DFT results

[HSE06-D3(BJ)//r²SCAN+rVV10] (111)-oriented bixbyite In2O3 with a clean surface, reaction In* + 3 HCl(g) + 2 NMe3(g) → In vacancy holding 3 H + InCl3(NMe3)2(g) at a top In atom (originally bonded to 5 O), surface unit cell of 1.78 nm² (remark: not checked against measurements): net reaction energy per atom removed = -3.99 eV
[PBE0-D3(BJ)/SMD//B3LYP-D4] aqueous cleavage of the Ge-O bond of Ge(OH)3-OSiH3 (a cluster model of SiGe's oxide) by HF2⁻ with NH4⁺, extra explicit H2O: 3, etchant: 1 mol/L, preassociated, mechanism: associative (remark: this method missed its lab check; the vibrations don't confirm a saddle): largest free energy barrier at 25 °C measured from the reactants or any preceding minimum = 30.5 kJ/mol, common logarithm of the transition-state theory (TST) rate per bond per second with 1 molar pre-associated etchant at 25 °C = 7.5
[HSE06 on r²SCAN+rVV10 geometries] polar orthorhombic (Pca21) Hf0.5Zr0.5O2 with La on 3.12% of the cation sites, Y on 3.12% of the cation sites and compensating vacancies on 1.56% of the O sites, stress-free, one quasi-random Hf15Zr15LaYO63 cell, uniform polarization reversal with the polar and spacer layers swapping roles (remark: the band's highest image may be no saddle; another path to the same state is lower): calculated electronic band gap (at the transition state) = 5.01 eV
[DFT-LDA] a bilayer of α-In2Se3 (fourfold side down) in AbBcA AbBcA stacking, sites lettered from the bottom, anions in capitals (remark: not checked against measurements; rough, as the gap is nearly or fully closed; a layer's own planes slip at some shifts, so it may keep its form only by symmetry): energy relative to AbBcA BcCaB stacking = 101.08 meV per unit cell, van der Waals gap (distance between facing atomic planes) = 3.729 angstrom, potential step (top vacuum minus bottom vacuum) = -1979.2 mV
[DFT (PBEsol)] pseudomorphic Co on clean TiC(100) (remark: the same calculation in r2SCAN+rVV10 missed its lab check on wetting): ΔE per atom for adding monolayer 1 from unstrained bulk metal (< 0 for wetting) = 1.30 eV, energy per atom to add ML 2, referenced to strain-free bulk metal = -0.36 eV, energy per atom to add ML 3, referenced to strain-free bulk metal = 0.36 eV, difference in surface energy between the 1 ML-covered and clean substrate, film atoms referenced to the bulk metal = 2.23 J/m², monolayer binding energy per adatom, relative to atoms in vacuum, for the first ML (> 0 if bound) = 4.52 eV
[HSE06 hybrid DFT] β-Si3N4 (P63/m), Mn on Si's site, charge -1, spin 2, about Cs symmetry, nucleus: Si with 4 N at 1.70 to 1.74 Å, 2.99 Å from the atom with the most spin: integrated spin magnetization in the atom's Voronoi volume = 0.006 electrons, s-projected spin magnetization within the atom's PAW sphere = 0.002 electrons, N_p↑ − N_p↓ in the atom's PAW sphere = 0.003 electrons, integrated d spin density inside the atomic PAW sphere = 0.001 electrons
[transition-state theory on rev-vdW-DF2//r²SCAN+rVV10] amorphous Al2O3 surface bearing 7.2 OH groups per nm², reaction MoCl5 → MoCl4* + Cl* at a full inhibitor layer of butyl(dimethylamino)dimethylsilane (bound by SiMe2(nBu)(NMe2) + H* → SiC6H15* + C2H7N; 2.7 per nm²), less one molecule per cell,, 10 Pa gas pressure, 1.11 nm² cell (remark: not checked against measurements; an unconfirmed saddle; one patch of a glass that a learned potential made; the product can fall back, so it assumes a further step that takes 1 s; the reference layer relaxed to a lower form; the slab has a lower form; with estimated vibrations): log10 of the net rate per site in s⁻¹ at 250 °C, for this reaction in the absence of competing ones = -9.4, log10 of the net rate per site in s⁻¹ at 400 °C, for this reaction in the absence of competing ones = -10.4, log10 of the net rate per site in s⁻¹ at 550 °C, for this reaction in the absence of competing ones = -11.0
[r2SCAN meta-GGA] near-interface Cu_In after H addition in a stack of amorphous Al2O3 on (001)-oriented bixbyite In2O3, site in bixbyite In2O3, depth 3.7 Å, origin at interface 1 (remark: one site in one model; not checked against measurements): binding energy (positive if bound) relative to interstitial H 7.3 Å into the bixbyite In2O3 (Fermi level at the VBM of bixbyite In2O3) = 0.49 eV, binding energy (positive if bound) relative to interstitial H 7.3 Å into the bixbyite In2O3 (Fermi level at mid-gap of bixbyite In2O3) = 0.53 eV, binding energy (positive if bound) relative to interstitial H 7.3 Å into the bixbyite In2O3 (Fermi level at the CBM of bixbyite In2O3) = 1.04 eV
[r²SCAN+rVV10] dried amorphous SiO2 surface with strained, exposed Si and a free OH density of 1.4 nm⁻², surface O atom (bonded to H and Si; donating an H bond to O; 0.8 Å below the adsorbate-free surface's top heavy atom) beside reacted MeSO3H (split into CH3O3S (on Si) and H (on O)), adsorbed at an areal density of 0.69/nm² (remark: one small patch, and a learned potential made the glass; the surface is metastable, as it has a lower form; other products may be lower): bonded O–H distance = 0.96 angstrom, bonded O–Si distance = 1.61 angstrom, H-to-acceptor separation in the H bond donated to oxygen = 2.08 angstrom
[HSE06 on r²SCAN geometries] underdense amorphous InGaZnO4 of density 4.75 g/cm³, O atom (bonded to 4 In; 2.82 Å from the defect) at an O vacancy holding one H (charge +1; as H on metal; the missing O was bonded to 3 In; nearest metals In at 2.2 Å, In at 2.2 Å, In at 3.0 Å, Zn at 3.2 Å and In at 3.7 Å) (remark: such values missed their lab check; a learned potential made the glass): NQCC C_Q for ¹⁷O = 2.02 MHz
[RPBE ΔSCF on r²SCAN+rVV10 geometries] bare Rh(111) surface, C atom (in C2H5; bonded to 2 H and C, and to 2 Rh of the surface) of reacted ZnEt2 (split into C2H5Zn (on Rh) and C2H5 (on Rh)), adsorbed at an areal density of 1.01/nm² (remark: not checked against measurements; other products may be lower): core-level C 1s binding-energy shift (relative to C bonded to 2 H, C and Zn in gaseous ZnEt2, after adding the adsorbate-free surface's work function) = -0.54 eV
[ωB97X-D3(BJ)] gaseous GeH(OMe)2⁺, singlet, cation of: hydridodimethoxogermanium: zero-point energy E_ZP = 2.533 eV